Relaxed structures from a DFT study of interstitial H at the C core of the 90° Shockley partial in SiC (F-43m)

They can include metastable forms and reference structures, such as a clean host or a free molecule. Learned potentials proposed many of the starting structures, and made any amorphous part.

The defect in the dipole's cell (C288HSi288, charge -1), relaxed in r2SCAN:
577
Lattice="15.0888 -15.1411 0.0158 16.9147 15.1411 -0.0209 0 0 12.3218" pbc="T T T"
C 8.443 -7.88 0.011
C 13.825 -7.881 0.006
C 19.139 -7.865 0.006
Si 15.61 -7.251 0.008
Si 20.909 -7.246 0.005
C 15.646 -5.361 0.01
C 20.93 -5.375 0.012
Si 22.704 -4.777 0.027
Si 6.601 -4.695 0.008
Si 12.09 -4.714 0.003
Si 17.436 -4.728 0.011
C 22.76 -2.895 0.029
C 6.526 -2.803 0.004
C 12.192 -2.823 0.005
C 17.54 -2.841 0.012
Si 2.879 -2.194 0.006
Si 14.033 -2.196 0.011
Si 19.344 -2.215 0.008
C 2.622 -0.306 0.028
C 14.287 -0.313 0.013
Si 16.089 0.324 0.008
Si 6.052 0.364 0.016
C 16.273 2.214 0.008
C 11.068 2.348 -0.003
Si 18.078 2.843 0.008
Si 23.543 2.764 0.039
Si 12.821 2.899 0.006
C 18.151 4.736 0.006
C 23.548 4.689 0.013
C 12.866 4.764 0.008
Si 25.351 5.33 -0.005
Si 14.628 5.379 0.006
Si 19.949 5.355 0.008
C 9.34 7.245 0.001
C 14.637 7.256 0.004
C 19.966 7.255 0.001
Si 11.11 7.843 0.011
Si 16.401 7.889 -0.002
Si 21.756 7.887 0.002
C 11.094 9.696 0.025
C 16.366 9.776 -0.01
C 21.732 9.791 -0.008
Si 12.835 10.349 -0.011
Si 18.13 10.411 -0.012
Si 24.539 -2.331 0.131
Si 10.909 0.503 0.144
C 25.086 -0.507 0.479
C 26.637 -0.506 1.248
Si 8.811 0.508 1.169
C 9.409 -2.732 1.45
C 13.056 -12.934 1.536
Si 14.816 -12.293 1.545
C 14.74 -10.403 1.546
C 20.032 -10.362 1.532
Si 11.13 -9.806 1.545
Si 16.508 -9.767 1.547
C 11.131 -7.886 1.543
C 16.494 -7.88 1.548
C 21.776 -7.875 1.543
Si 12.93 -7.253 1.547
Si 18.266 -7.242 1.548
C 12.966 -5.351 1.549
C 7.55 -5.297 1.544
Si 9.367 -4.661 1.507
Si 26.983 -2.342 1.516
Si 11.336 -2.151 1.53
C 22.183 -0.361 1.524
C 16.934 -0.315 1.54
Si 18.774 0.31 1.529
Si 30.186 0.313 1.497
C 3.262 2.232 1.531
C 13.644 2.22 1.547
C 18.959 2.201 1.54
C 8.446 2.322 1.469
Si 26.268 2.719 1.53
Si 20.798 2.798 1.549
Si 4.983 2.909 1.517
Si 10.198 2.949 1.529
Si 15.423 2.851 1.549
C 15.494 4.738 1.546
C 20.845 4.71 1.544
C 26.246 4.664 1.528
C 10.219 4.797 1.542
Si 6.697 5.41 1.511
Si 11.989 5.381 1.547
Si 17.275 5.369 1.545
C 17.291 7.261 1.54
C 22.667 7.252 1.543
Si 13.749 7.874 1.544
Si 19.072 7.892 1.538
C 13.717 9.75 1.539
C 19.043 9.789 1.531
Si 15.465 10.397 1.529
Si 20.822 10.431 1.531
C 15.378 12.282 1.513
Si 17.115 12.932 1.516
C 16.899 14.823 1.51
Si 23.545 -7.282 1.556
Si 7.545 -7.233 1.554
C 18.298 -5.362 1.551
C 23.543 -5.434 1.567
Si 25.306 -4.859 1.596
Si 14.774 -4.727 1.551
Si 20.075 -4.737 1.555
C 25.296 -3.04 1.648
C 20.162 -2.857 1.553
C 3.828 -2.812 1.551
C 14.879 -2.835 1.555
Si 16.701 -2.2 1.553
Si 21.944 -2.246 1.57
Si 5.612 -2.143 1.566
C 5.34 -0.255 1.612
C 11.751 -0.299 1.594
Si 3.484 0.346 1.561
Si 13.495 0.329 1.567
C 24.381 2.118 1.61
Si 22.654 5.325 1.56
C 11.991 7.242 1.554
Si 23.96 0.238 1.717
H 25.545 -0.578 2.861
C 9.088 -0.276 2.895
Si 8.6 -2.103 3.022
C 29.312 -0.335 3.003
Si 27.455 0.265 2.971
C 27.246 2.159 3.048
Si 7.577 2.953 3.017
C 7.58 4.807 3.045
Si 14.473 12.917 3.045
C 15.718 -12.924 3.084
Si 17.466 -12.282 3.09
C 12.051 -10.422 3.083
C 17.398 -10.397 3.087
Si 13.834 -9.781 3.085
Si 19.152 -9.752 3.083
C 8.442 -7.888 3.091
C 13.824 -7.886 3.086
C 19.137 -7.878 3.087
Si 15.609 -7.253 3.087
Si 20.901 -7.255 3.086
Si 10.235 -7.234 3.081
C 15.647 -5.364 3.089
C 20.912 -5.396 3.095
C 10.256 -5.304 3.07
Si 22.675 -4.801 3.106
Si 12.08 -4.704 3.088
Si 17.437 -4.728 3.092
Si 6.652 -4.638 3.09
C 22.695 -2.958 3.116
C 27.855 -2.897 3.085
C 12.162 -2.806 3.099
C 17.54 -2.843 3.092
C 6.647 -2.669 3.09
Si 2.87 -2.196 3.084
Si 14.022 -2.19 3.096
Si 19.341 -2.211 3.101
C 2.629 -0.305 3.084
C 14.288 -0.307 3.118
C 19.56 -0.329 3.079
Si 0.828 0.325 3.065
Si 10.86 0.348 3.095
Si 16.099 0.323 3.095
Si 21.407 0.261 3.137
C 11.012 2.238 3.063
C 16.281 2.213 3.085
C 21.661 2.166 3.111
C 5.822 2.355 3.068
Si 18.087 2.839 3.084
Si 29.032 2.818 3.052
Si 12.788 2.855 3.081
C 12.846 4.735 3.086
C 18.157 4.736 3.082
C 23.547 4.676 3.116
Si 25.349 5.318 3.078
Si 9.343 5.405 3.076
Si 14.618 5.364 3.085
Si 19.957 5.357 3.084
C 14.63 7.245 3.083
C 9.34 7.257 3.085
C 19.977 7.266 3.077
Si 11.11 7.85 3.1
Si 16.397 7.884 3.079
Si 21.771 7.903 3.08
C 11.095 9.699 3.12
C 16.363 9.772 3.071
C 21.763 9.829 3.071
Si 12.829 10.364 3.085
Si 18.126 10.408 3.069
C 18.03 12.297 3.058
Si 24.423 -2.384 3.182
C 24.532 -0.563 3.247
Si 6.016 0.505 3.215
Si 23.525 2.742 3.163
Si 8.106 0.514 4.252
C 13.04 -12.938 4.616
Si 14.809 -12.299 4.623
C 14.736 -10.408 4.626
C 20.031 -10.358 4.632
Si 11.142 -9.79 4.624
Si 16.505 -9.77 4.627
C 11.137 -7.878 4.62
C 16.49 -7.885 4.628
C 21.78 -7.873 4.625
Si 12.933 -7.251 4.624
Si 23.548 -7.271 4.639
Si 7.542 -7.237 4.631
Si 18.261 -7.246 4.627
C 12.969 -5.354 4.623
C 18.289 -5.37 4.632
C 23.547 -5.418 4.649
C 7.549 -5.303 4.629
Si 9.363 -4.665 4.622
Si 14.774 -4.729 4.628
Si 20.065 -4.743 4.636
C 20.144 -2.882 4.645
C 3.811 -2.831 4.619
C 14.88 -2.841 4.63
C 9.401 -2.735 4.619
Si 26.975 -2.255 4.628
Si 16.696 -2.203 4.63
Si 5.577 -2.144 4.626
C 26.805 -0.365 4.577
C 16.923 -0.319 4.63
Si 3.423 0.338 4.643
Si 18.733 0.31 4.627
Si 30.165 0.309 4.571
C 3.256 2.232 4.62
C 13.632 2.221 4.626
C 18.941 2.205 4.628
C 8.437 2.324 4.551
Si 15.421 2.846 4.624
Si 20.772 2.816 4.636
Si 26.323 2.776 4.625
Si 4.979 2.915 4.62
Si 10.193 2.904 4.601
C 15.492 4.734 4.624
C 20.835 4.723 4.629
C 26.272 4.694 4.614
C 10.215 4.769 4.611
Si 22.645 5.332 4.64
Si 6.7 5.409 4.596
Si 11.984 5.371 4.627
Si 17.275 5.364 4.622
C 11.989 7.235 4.636
C 17.29 7.256 4.618
C 22.664 7.256 4.624
Si 13.749 7.869 4.623
Si 19.07 7.887 4.617
C 13.72 9.743 4.619
C 19.039 9.781 4.608
Si 15.465 10.398 4.609
Si 20.817 10.422 4.609
C 15.376 12.287 4.594
Si 17.115 12.933 4.596
C 16.901 14.826 4.581
Si 25.306 -4.817 4.678
C 25.288 -2.969 4.718
Si 11.293 -2.154 4.654
Si 21.924 -2.233 4.662
C 22.124 -0.434 4.652
C 5.166 -0.281 4.68
C 11.568 -0.269 4.699
Si 13.431 0.339 4.653
C 24.528 2.109 4.71
Si 24.915 0.21 4.876
C 7.826 -0.282 5.96
C 10.269 -5.33 6.15
Si 8.319 -2.137 6.093
C 29.384 -0.337 6.132
Si 21.382 0.262 6.121
Si 27.583 0.269 6.085
C 5.874 2.259 6.144
Si 29.041 2.831 6.147
Si 7.588 2.938 6.104
C 7.579 4.794 6.13
Si 9.345 5.392 6.15
Si 18.13 10.41 6.148
C 18.037 12.299 6.139
Si 14.478 12.91 6.138
C 15.712 -12.925 6.166
Si 17.46 -12.282 6.17
C 12.054 -10.413 6.166
C 17.396 -10.395 6.168
Si 13.835 -9.777 6.168
Si 19.149 -9.738 6.164
C 8.44 -7.887 6.171
C 13.822 -7.883 6.167
C 19.137 -7.866 6.168
Si 15.607 -7.252 6.169
Si 10.237 -7.245 6.161
Si 20.907 -7.247 6.167
C 15.641 -5.363 6.171
C 20.927 -5.379 6.176
Si 22.698 -4.777 6.19
Si 6.601 -4.696 6.168
Si 12.088 -4.717 6.164
Si 17.43 -4.73 6.171
C 22.751 -2.91 6.207
C 27.857 -2.92 6.159
C 6.526 -2.803 6.164
C 12.19 -2.825 6.165
C 17.524 -2.845 6.176
Si 2.879 -2.194 6.167
Si 14.029 -2.198 6.169
Si 19.321 -2.208 6.171
C 2.624 -0.306 6.19
C 14.282 -0.315 6.171
C 19.526 -0.324 6.179
Si 0.82 0.323 6.16
Si 16.082 0.321 6.165
Si 6.052 0.364 6.176
C 16.271 2.211 6.167
C 21.647 2.169 6.171
C 27.27 2.162 6.159
C 11.069 2.347 6.157
Si 23.513 2.727 6.209
Si 18.076 2.841 6.167
Si 12.823 2.898 6.165
C 18.15 4.735 6.165
C 23.542 4.669 6.179
C 12.867 4.763 6.168
Si 25.343 5.319 6.156
Si 14.63 5.377 6.165
Si 19.948 5.356 6.167
C 9.341 7.245 6.159
C 14.638 7.255 6.163
C 19.965 7.256 6.161
Si 11.107 7.854 6.177
Si 16.402 7.888 6.158
Si 21.756 7.885 6.162
C 11.087 9.714 6.2
C 16.367 9.775 6.15
C 21.732 9.79 6.152
Si 12.832 10.356 6.159
Si 24.51 -2.329 6.31
Si 10.911 0.502 6.303
C 25.026 -0.515 6.726
Si 8.811 0.507 7.329
C 26.583 -0.494 7.457
C 9.408 -2.732 7.61
C 8.447 2.321 7.629
C 13.059 -12.933 7.699
Si 14.817 -12.293 7.706
C 14.74 -10.404 7.707
C 20.032 -10.364 7.693
Si 11.127 -9.806 7.707
Si 16.507 -9.768 7.708
C 11.128 -7.887 7.705
C 16.491 -7.882 7.708
C 21.777 -7.88 7.703
Si 12.928 -7.254 7.708
Si 23.548 -7.29 7.714
Si 7.543 -7.234 7.714
Si 18.262 -7.246 7.708
C 12.963 -5.353 7.711
C 18.29 -5.367 7.711
C 23.545 -5.447 7.723
C 7.549 -5.298 7.704
Si 9.366 -4.662 7.668
Si 14.769 -4.729 7.712
Si 20.066 -4.747 7.713
C 20.14 -2.867 7.715
C 3.829 -2.812 7.711
C 14.869 -2.838 7.718
Si 21.915 -2.267 7.724
Si 26.964 -2.328 7.696
Si 11.335 -2.152 7.691
Si 16.684 -2.202 7.714
Si 5.613 -2.143 7.726
C 22.123 -0.38 7.685
C 16.891 -0.315 7.719
Si 3.486 0.346 7.722
Si 13.493 0.327 7.727
Si 18.704 0.317 7.703
Si 30.194 0.313 7.665
C 3.263 2.231 7.692
C 13.643 2.218 7.707
C 18.938 2.208 7.713
Si 26.261 2.722 7.697
Si 15.422 2.849 7.709
Si 20.776 2.814 7.711
Si 4.984 2.908 7.677
Si 10.199 2.948 7.688
C 15.494 4.736 7.706
C 20.836 4.72 7.712
C 26.239 4.665 7.692
C 10.219 4.797 7.701
Si 22.649 5.323 7.72
Si 6.698 5.406 7.671
Si 11.99 5.38 7.706
Si 17.274 5.369 7.705
C 11.992 7.241 7.714
C 17.291 7.26 7.7
C 22.666 7.251 7.704
Si 13.751 7.872 7.704
Si 19.072 7.892 7.699
C 13.721 9.746 7.7
C 19.044 9.789 7.692
Si 15.468 10.395 7.69
Si 20.823 10.431 7.691
C 15.382 12.279 7.675
Si 17.117 12.931 7.678
C 16.905 14.823 7.675
Si 25.295 -4.838 7.777
C 5.341 -0.255 7.773
C 11.75 -0.3 7.754
C 24.372 2.098 7.797
C 25.267 -3 7.855
Si 23.887 0.22 7.991
C 9.088 -0.276 9.055
Si 27.413 0.264 9.084
C 15.72 -12.924 9.245
C 12.051 -10.421 9.243
C 17.397 -10.399 9.247
Si 13.834 -9.781 9.245
Si 19.151 -9.756 9.243
C 13.823 -7.886 9.247
C 19.132 -7.885 9.247
Si 15.608 -7.254 9.248
Si 20.897 -7.269 9.245
Si 10.235 -7.232 9.242
C 10.255 -5.303 9.231
Si 12.079 -4.704 9.25
C 27.859 -2.906 9.241
Si 2.873 -2.197 9.245
Si 8.6 -2.104 9.183
C 2.633 -0.305 9.245
C 19.525 -0.33 9.245
C 29.296 -0.336 9.155
Si 0.834 0.325 9.226
Si 21.326 0.269 9.21
C 11.012 2.238 9.224
C 27.247 2.164 9.205
C 5.823 2.354 9.229
Si 29.034 2.819 9.21
Si 12.788 2.853 9.242
Si 7.578 2.951 9.178
C 12.846 4.732 9.245
C 18.153 4.741 9.247
C 7.58 4.804 9.206
Si 25.348 5.326 9.238
Si 9.343 5.402 9.237
Si 14.619 5.361 9.245
Si 19.952 5.364 9.248
C 14.632 7.242 9.242
C 9.34 7.252 9.246
C 19.975 7.27 9.241
Si 16.398 7.882 9.239
Si 21.771 7.905 9.24
C 16.366 9.769 9.231
C 21.763 9.831 9.231
Si 12.832 10.357 9.242
Si 18.128 10.407 9.229
C 18.034 12.296 9.219
Si 14.473 12.916 9.202
Si 17.467 -12.283 9.251
C 8.44 -7.884 9.252
C 15.644 -5.365 9.25
C 20.904 -5.414 9.252
Si 22.671 -4.843 9.256
Si 17.431 -4.731 9.251
Si 6.653 -4.638 9.251
C 22.674 -3.02 9.257
C 12.159 -2.806 9.262
C 17.529 -2.845 9.253
C 6.647 -2.668 9.25
Si 14.017 -2.191 9.261
Si 19.321 -2.218 9.252
C 14.276 -0.307 9.288
Si 10.86 0.347 9.257
Si 16.08 0.326 9.269
C 16.273 2.215 9.253
C 21.647 2.162 9.269
Si 18.076 2.847 9.25
Si 23.527 2.751 9.329
C 23.542 4.681 9.28
Si 11.111 7.845 9.258
C 11.098 9.694 9.278
Si 24.358 -2.351 9.405
Si 6.016 0.504 9.376
C 23.848 -0.517 9.858
Si 8.106 0.513 10.413
C 22.309 -0.498 10.586
C 26.764 -0.382 10.655
Si 30.165 0.309 10.716
C 8.437 2.323 10.713
C 15.38 12.285 10.749
C 16.901 14.826 10.736
C 13.043 -12.937 10.772
Si 14.811 -12.299 10.782
C 14.736 -10.407 10.786
C 20.03 -10.36 10.793
Si 11.149 -9.781 10.784
Si 16.505 -9.771 10.788
C 11.14 -7.872 10.781
C 16.49 -7.885 10.789
C 21.779 -7.877 10.786
Si 23.549 -7.279 10.801
Si 7.543 -7.233 10.793
Si 12.935 -7.247 10.786
Si 18.261 -7.249 10.787
C 12.971 -5.351 10.785
C 18.288 -5.372 10.791
C 23.548 -5.427 10.808
C 7.549 -5.3 10.791
Si 20.064 -4.76 10.791
Si 25.308 -4.831 10.829
Si 9.363 -4.663 10.783
Si 14.776 -4.728 10.79
C 20.137 -2.887 10.793
C 3.811 -2.83 10.78
C 14.882 -2.84 10.793
C 9.4 -2.735 10.781
Si 21.913 -2.324 10.781
Si 26.97 -2.274 10.764
Si 11.291 -2.154 10.817
Si 16.697 -2.201 10.795
Si 5.578 -2.144 10.787
C 5.167 -0.281 10.842
C 16.927 -0.316 10.799
Si 3.424 0.337 10.805
Si 13.426 0.341 10.821
Si 18.733 0.318 10.788
C 3.256 2.231 10.781
C 13.63 2.222 10.79
C 18.94 2.21 10.791
Si 15.417 2.848 10.789
Si 20.77 2.822 10.791
Si 26.34 2.806 10.778
Si 4.979 2.913 10.781
Si 10.193 2.903 10.763
C 15.49 4.736 10.787
C 20.835 4.725 10.79
C 26.28 4.713 10.772
C 10.215 4.768 10.773
Si 22.644 5.342 10.8
Si 6.699 5.405 10.757
Si 11.985 5.367 10.787
Si 17.272 5.367 10.786
C 11.991 7.228 10.793
C 17.289 7.258 10.781
C 22.663 7.262 10.784
Si 13.751 7.864 10.782
Si 19.07 7.888 10.78
C 13.724 9.737 10.775
C 19.039 9.782 10.771
Si 15.467 10.396 10.767
Si 20.817 10.422 10.77
Si 17.118 12.933 10.754
C 25.289 -2.983 10.868
C 11.565 -0.268 10.863
C 24.56 2.142 10.874
Si 25.014 0.252 11.047
C 7.826 -0.282 12.123
Si 21.51 0.265 12.242
Si 27.586 0.262 12.195
C 15.712 -12.924 12.326
Si 17.46 -12.281 12.331
C 12.056 -10.413 12.325
C 17.396 -10.394 12.329
Si 13.837 -9.777 12.328
Si 19.149 -9.737 12.325
Si 10.241 -7.24 12.322
C 10.271 -5.327 12.311
C 27.864 -2.926 12.298
Si 8.319 -2.137 12.255
C 19.63 -0.333 12.283
C 29.38 -0.339 12.269
Si 0.818 0.323 12.319
C 21.686 2.164 12.304
C 27.274 2.157 12.304
C 5.874 2.259 12.306
Si 29.046 2.829 12.303
Si 7.587 2.938 12.265
C 7.578 4.793 12.292
Si 9.344 5.391 12.313
C 18.036 12.3 12.3
Si 14.482 12.907 12.287
